Computed values

formula	symmetry	method	result
KGeVS3	P2_1/m, No. 11	r²SCAN	site moments (V) 1.73 μB
KHg2F7	Cmmm, No. 65	r²SCAN	site moments (Hg) 0.18 μB
C32H26Mn2N4O10	P-1	r2SCAN+rVV10	site moments (Mn) 4.08 μB
Mn4Fe2Ga3	P-3m1	r²SCAN	site moments (Fe) 2.76 μB
Rb2UI4F2	C2/m	r2SCAN+U	site moments (U) 1.57 μB; site moments (F) -0.04 μB
Na4Sc3US8	R-3m	r²SCAN	site moments (Sc) 0.08 μB; site moments (U) 2.31 μB
Ag2NiInF8	P2/m, No. 10	r2SCAN+U	site moments (Ag) -0.31 μB; site moments (Ni) 1.70 μB
Tl2ScPaTe4	P2/m, No. 10	r2SCAN+rVV10	site moments (Sc) 0.20 μB; site moments (Pa) 1.34 μB
Y2Sc2Sn2O	I4/mmm, No. 139	r²SCAN	site moments (Y) 0.16 μB; site moments (Sc) 0.16 μB; site moments (Sn) -0.04 μB
CsEu(NH2)3	C2/c, No. 15	r²SCAN	site moments (Eu) 6.68 μB
CoPtAsO6	P-31c, No. 163	r2SCAN+U	site moments (Co) 2.73 μB; site moments (Pt) 0.19 μB; site moments (O) 0.14 μB
CeVOSe2	C2/m, No. 12	r²SCAN	site moments (Ce) 0.75 μB
Mg2ZrIr	F-43m, No. 216	r²SCAN	site moments (Zr) 0.08 μB; site moments (Ir) 0.04 μB
MnInCr4Se8	F-43m	r²SCAN	site moments (Mn) 4.28 μB; site moments (In) 0.04 μB; site moments (Cr) 3.17 μB
Hf2VFeAl2	Amm2, No. 38	r²SCAN	site moments (V) 1.08 μB
Rb4Cu3PuCl12	Fmmm, No. 69	r2SCAN+U+rVV10	site moments (Pu) 4.12 μB
CsIn2CrF6	Pnnm	r2SCAN+U	site moments (Cr) 2.43 μB
Co3Ta2S8	Pbam, No. 55	r²SCAN	site moments (Ta) -0.07 μB
PuTe2	P4/nmm, No. 129	r2SCAN+rVV10	site moments (Pu) 5.08 μB
Nb2MnCo9	P4/mmm, No. 123	r²SCAN	site moments (Nb) -0.33 μB; site moments (Mn) 3.52 μB
TiFeNi14	P4/mmm	r²SCAN	site moments (Ti) -0.28 μB; site moments (Fe) 3.22 μB
NiCr2GeO6	R3, No. 146	r2SCAN+U	site moments (Ni) -1.66 μB
C28H28CoN2O12	P-1, No. 2	r2SCAN+rVV10	site moments (Co) 2.61 μB
TiCo4In	F-43m, No. 216	r²SCAN	site moments (Ti) -0.69 μB; site moments (Co) 1.86 μB